OH-terminated amorphous HfO$_2$ (6.7 OH nm⁻²), (cyclopentadienyl)indium adsorbed on a full inhibitor layer of (dimethylamino)trimethylsilane (bound by SiMe3(NMe2) + H* → SiC3H9* + C2H7N; 2.5 per nm²), less one molecule per cell,, 1.19 nm² supercell | optB88-vdW//r2SCAN+rVV10 (remark: not checked against measurements; one patch of a glass that a learned potential made) | molecular adsorption energy (negative if bound) -0.87 eV
OH-terminated amorphous SiO$_2$ (4.1 OH nm⁻²), reaction Ir(MeCp)(chd) → Ir(MeCp)* + chd (Ir(MeCp)(chd) = (1,3-cyclohexadiene)(methylcyclopentadienyl)iridium), 1.45 nm² supercell | r2SCAN+rVV10 (remark: this method missed its lab check on barriers; one patch of a glass that a learned potential made; the products lie above the transition state; the slab has a lower form) | activation barrier (from the adsorbed state) 2.17 eV | transition-state energy (relative to the separated reactants) 1.03 eV
clean TiN(100), MoCl5 adsorbed on a full inhibitor layer of 2,2,6,6-tetramethyl-3,5-heptanedione (enol) (bound by Hthd → C11H19O2* + ½ H2; 1.7 per nm²), 1.78 nm² supercell | transition-state theory on r2SCAN+rVV10 (remark: not checked against measurements; with estimated vibrations) | Arrhenius activation energy of molecular desorption (400 °C) 5.49 eV | log10 of the prefactor of molecular desorption in s⁻¹ (400 °C) 19.3 | log10 of the rate constant of molecular desorption in s⁻¹ (250 °C) -33.7 | log10 of the rate constant of molecular desorption in s⁻¹ (400 °C) -21.9 | log10 of the rate constant of molecular desorption in s⁻¹ (550 °C) -14.4